Simulation summary

* Bi₂OSe₂ (space group Cmc2₁): r2SCAN lowest optical phonon at the zone centre (negative if imaginary) 25.34 cm⁻¹, mean lattice thermal conductivity at 300 K 0.747 W/(m K), mean lattice thermal conductivity at 300 K with a single isotope of each element 0.748 W/(m K)
* TiRuFeGe (space group F-43m), +3% uniaxial strain along [001]: HSE06 computed smallest direct gap 1.330 eV, energy relative to the unstrained cell 11.87 meV/atom, uniaxial stress, positive in tension 9.699 GPa
* ScAlB₂N₄ (space group Pm): RPA@r2SCAN (remark: doubtful: the cell and its end members may not have kept one structure) energy of mixing from ScAl3N4 and ScB3N4 in the Pm structure 124.1 meV/atom
* CaMgGa3 (space group I-4m2): PET-MAD-S 1.6 (machine-learned potential) shear modulus (Hill average) 34.71 GPa, Young's modulus (Hill average) 85.28 GPa, elastic constant C11 92.30 GPa, elastic constant C12 33.46 GPa, elastic constant C13 27.39 GPa, elastic constant C33 110.3 GPa
* PdPbBr₆ (space group R3̄m): TASK (remark: doubtful) electron effective mass 0.27 m_e
* CoAu₂CuSn₂ (space group Immm), uniaxially strained by +1.5% along [100]: AM05 (remark: not the ground state) magnetic moment 0.15 μB/atom
* Be3ZnS2Se2 (space group R3m), -1.5% biaxial strain in the (0001) plane: WC computed band gap 1.46 eV
* rock-salt ZnO (space group Fm-3m), +1% uniaxial strain along [001], other dimensions held: HSE06 computed band gap 2.62 eV [observed: unstrained ZnO (hexagonal): band gap 3.2 eV (300 K, direct)]